First-principles data

r²SCAN with semicore states run on amorphous In-Ga-Zn oxide (In:Ga:Zn = 5:1:6), Zn atom (bonded to 5 O at 1.94 to 2.35 Å), defect-free, quenched sample 1 (remark: such values missed their lab check; a learned potential made the glass) finished: quadrupole coupling C_Q of ⁶⁷Zn = -25.0 MHz
DFT (r2SCAN) run on zincblende gallium monophosphide (F-43m), Au substitutional on Ga (Au_Ga), net spin 2 μB at charge 0 and 1 μB at charge -1 (remark: the spin is unsure; such barriers missed their lab check, and real ones can be far lower) finished: Marcus capture barrier (hole capture at charge -1) = 0.22 eV
r²SCAN+rVV10 run on amorphous SiO2 surface with an OH density of 4.1 nm⁻², reaction [C2H3O2]* + CoCp2 → C5H5* + [C2H3O2]Co(C5H5) (CoCp2 = bis(cyclopentadienyl)cobalt) at a full inhibitor layer of acetic acid (bound by AcOH + OH* → C2H3O2* + H2O; 3.4 per nm²), less one molecule per cell,, 1.45 nm² cell (remark: not checked against measurements; one patch of a glass that a learned potential made; the slab has a lower form) finished: reaction energy (from the separated reactants to the separated products) = 1.59 eV
r²SCAN with HSE06 band edges run on baddeleyite (zirconium oxide), P substitutional on O (P_O), on the 4e site with 3 Zr + 1 O neighbours at a mean 2.21 Å, with the pure elements as reservoirs (remark: not checked against measurements) finished: formation energy with Fermi level in mid gap = 6.56 eV, most stable charge with Fermi level in mid gap = 3 e
scalar-relativistic r²SCAN run on an isolated pair of neutral Li and Ni atoms, lowest electronic state found, classical scattering by the repulsive part of the potential, Ni striking Li at rest, by laboratory energy (remark: not checked against measurements) finished: nuclear stopping cross section (at 946 eV) = 253 eV Å², nuclear stopping cross section (at 2837 eV) = 391 eV Å², nuclear stopping cross section (at 9457 eV) = 538 eV Å², nuclear stopping cross section (at 28372 eV) = 625 eV Å²
HSE06 on r²SCAN geometries run on ZnTe (zinc telluride) (F-43m), 1/2[1-10](111) slip, in the shuffle set, with 10×10²⁰ free electrons per cm³ (remark: not checked against measurements) finished: unstable stacking fault energy (relaxed only along the normal) = 494 mJ/m²
transition-state theory on r²SCAN+rVV10 run on bare Ru(0001), tetrakis(ethylmethylamido)hafnium adsorbed on a full inhibitor layer of (dimethylamino)trimethylsilane (bound by SiMe3(NMe2) → SiC5H14N* + ½ H2; 1.9 per nm²), 1.57 nm² cell, gas at 10 Pa (remark: not checked against measurements; with estimated vibrations) finished: log10 of the equilibrium fractional coverage by the intact molecule, ignoring reactions (250 °C) = -10.7
PBEsol ΔSCF on r²SCAN+rVV10 geometries run on adsorbate-free Pt (111) facet, Cl atom (bonded to 3 Pt of the surface) of the adsorbed product of the step MoO2Cl2 → MoO2Cl* + Cl*, coverage 0.94 per nm² (remark: not checked against measurements; the program warned about the relaxation's electronic state; the product may have lower forms) finished: core-level Cl 2p3/2 binding-energy shift (relative to Cl bonded to Mo in gaseous MoO2Cl2, after adding the adsorbate-free surface's work function) = -2.19 eV
rev-vdW-DF2 run on reaction Al(C2H5)3* → Al(C2H5)2* + C2H5* on Al-terminated RuAl(100) precovered with 4.7 C2H5 per nm², 1.07 nm² cell (remark: this method missed its lab check on clean surfaces' barriers; the barrier may be too high, as the path starts above the reactants' lowest state; the layer rearranges into a higher form than its reference, and a lower one may exist; it binds differently on the clean surface) finished: energy of the transition state less that on the clean surface, both relative to the gas = 1.80 eV
optB88-vdW//rev-vdW-DF2 run on the reaction SiIOCH(CH2N(CH3)2)(CH3)* → SiOCH(CH2N(CH3)2)(CH3)* + I* on Si-terminated NiSi2(111) (remark: not checked against measurements) finished: reaction energy (each species adsorbed separately) = -0.14 eV
ωB97X-V run on gas-phase TS for protolytic formation of W(HCOO)F5 from WF6 and HCOOH with release of HF, singlet path finished: H-F distance (forming bond) = 0.97 Å, H-F Mayer bond order (forming bond) = 0.86
harmonic transition-state theory on optB88-vdW//rev-vdW-DF2 run on surface reaction NHN_ads → N2_ads + H_ads on single-crystal Ir(111) (remark: the same calculation in rev-vdW-DF2 missed its lab check on barriers; the saddle is mainly another motion than the bond's breaking) finished: log10 of the forward rate constant in s⁻¹ (200 °C) = 7.4, log10 of the forward rate constant in s⁻¹ (300 °C) = 8.5, log10 of the forward rate constant in s⁻¹ (400 °C) = 9.3, log10 of the backward rate constant in s⁻¹ (300 °C, per site at unit coverages) = -2.6
DFT (r2SCAN) run on monoclinic P21/c phase of ZrO2 with 12.5% of its cations replaced by Y, one adjacent cation plane after another along the c axis of the polar phase, and 3.12% of its O atoms removed for charge neutrality, stress-free, Zr28Y4O62 cell (remark: not checked against measurements; the polar phase is strongly distorted) finished: energy relative to the polar Pca21 phase = -20.6 meV per formula unit
r²SCAN-D4//PBE0-D3(BJ) run on gas-phase reaction Zr(MeCp)(NEtMe)3 → Zr(MeCp)(NEtMe)2 + NEtMe (remark: not checked against measurements) finished: bond dissociation enthalpy at 298 K = 321.3 kJ/mol
DFT (r2SCAN) run on beta-Si3N4 (P63/m), interstitial Au, in its lowest form at each charge (remark: not checked against measurements) finished: lowest principal value of the elastic dipole (positive if it expands the crystal) (charge -1, Fermi level at the valence band top) = 7.4 eV, middle principal value of the elastic dipole (positive if it expands the crystal) (charge -1, Fermi level at the valence band top) = 9.3 eV, highest principal value of the elastic dipole (positive if it expands the crystal) (charge -1, Fermi level at the valence band top) = 9.3 eV
rev-vdW-DF2 run on surface decomposition of AlBrCl* to AlCl* + Br* on the Al termination of Al3Ta(110) finished: Al-Br distance in the transition state (breaking bond) = 5.00 Å, magnitude of the transition state's imaginary frequency (rigid slab) = 16 cm-1, net Bader charge on the adsorbate in the transition state = -0.72 e, zero-point correction to the forward barrier = -0.01 eV
transition-state theory on RPBE//r²SCAN+rVV10 run on bare GaN(10-10), reaction AlCl3(g) → AlCl2* + Cl* (dissociative adsorption; AlCl2 goes to the Ga atom and Cl to the N atom) at two bonded surface atoms (bare Ga and bare N), 1.32 nm² cell (remark: r2SCAN+rVV10 missed its lab check on barriers) finished: log10 of the rate of crossing the barrier in s⁻¹ (from the gas at 1 Torr, per free site, 1100 °C) = -5.0, log10 of the rate constant of crossing the barrier in s⁻¹ (from the adsorbed state, 700 °C) = -5.7, log10 of the rate constant of crossing the barrier in s⁻¹ (from the adsorbed state, 900 °C) = -2.4, log10 of the rate constant of crossing the barrier in s⁻¹ (from the adsorbed state, 1100 °C) = -0.1
HSE06 on r²SCAN geometries run on a-InGaZnO4 (low density, 5.24 g/cc), O atom (neighbours Zn at 1.92 Å (which has 4 O), Ga at 1.92 Å (4 O), Ga at 1.94 Å (4 O), Zn at 2.40 Å (4 O); 2.75 Å from the defect) at an O vacancy holding one H (charge +1; as H on metal; the missing O was bonded to 2 In and 2 Zn; nearest metals In at 2.0 Å, Zn at 2.2 Å, In at 2.2 Å, Zn at 2.3 Å and Ga at 3.4 Å) (remark: such values missed their lab check; a learned potential made the glass) finished: quadrupole coupling C_Q of ¹⁷O = 3.82 MHz, field-gradient asymmetry η = 0.12
r²SCAN+rVV10//rev-vdW-DF2 run on reaction Pt(MeCp)(CH3)3(g) + 1/2 Si2H6(g) → PtSi(s) + cyclo[C(CH2)CHCHCHCH](g) + 3/2 C2H4(g) + 7/2 H2(g) (remark: this method missed its lab check, putting depositions too far uphill) finished: electronic reaction energy = 0.36 eV, reaction free energy with each gas at 1 bar (200 °C) = -2.78 eV, reaction free energy with each gas at 1 bar (300 °C) = -3.31 eV, reaction free energy with each gas at 1 bar (400 °C) = -3.86 eV
LAK ΔSCF on r²SCAN geometries run on amorphous In-Ga-Zn oxide (In:Ga:Zn = 1:4:1), In atom (with a share of the trapped electrons; neighbours O at 2.11, 2.14, 2.15, 2.31 and 2.51 Å; nearest metal In at 2.92 Å; 2.91 Å from the defect) at interstitial H (charge -1; as a hydroxyl; nearest metals Ga at 2.4 Å, Zn at 2.6 Å, In at 2.8 Å, In at 2.9 Å and Ga at 3.2 Å) (remark: not checked against measurements; a learned potential made the glass; metals trap two of the electrons, and in HSE06 such forms are almost never as stable as charge +1; without the cell's charged background, about 0.2 eV higher per unit of positive charge) finished: core-level In 3d binding-energy shift (relative to its element's mean in the defect-free film) = -0.63 eV
RPBE on r²SCAN geometries run on Rh (Fm-3m), Ru migration by the vacancy mechanism, on Rh's site, paired with a vacancy of Rh (remark: the same calculation in r2SCAN missed its lab check on differences between solutes) finished: activation energy of diffusion with equilibrium vacancies = 3.76 eV, activation energy of diffusion at a fixed vacancy concentration = 2.00 eV
rev-vdW-DF2 run on Pt_Mo–H_ad complex in free-standing monolayer 2H-MoS2 (remark: such values missed their lab check) finished: transition level above valence band (+2/+1) = -0.58 eV, transition level below conduction band (+2/+1) = 2.30 eV, transition level relative to the vacuum level (+2/+1) = -6.74 eV, transition level above valence band (+1/0) = 0.39 eV, transition level below conduction band (+1/0) = 1.34 eV, transition level relative to the vacuum level (+1/0) = -5.77 eV
ωB97X-D3(BJ) run on gaseous PO2(OH), name: hydroxodioxophosphorus finished: zero-point energy = 0.644 eV, lowest harmonic wavenumber = 412 cm-1, highest harmonic wavenumber = 3823 cm-1
HSE06 on r²SCAN+rVV10 geometries run on zinc blende GaN doped with 8.33% Er on the cation sites, stress-free, one quasi-random Ga44Er4N48 cell (remark: not checked against measurements; 4f levels left out) finished: highest filled level relative to the wurtzite phase's (aligned at the anions) = -0.02 eV, lowest empty level relative to the wurtzite phase's (aligned at the anions) = -0.15 eV